Simulation summary

1. rock-salt PbSe, Si incorporated on the Pb sublattice: DD-RSH-CAM minimum Si–Se interatomic distance in charge state +2 2.28 Å, displacement of Si from the lattice site in charge state +2 0.83 Å, minimum Si–Se interatomic distance in charge state 0 2.50 Å, displacement of Si from the lattice site in charge state 0 0.36 Å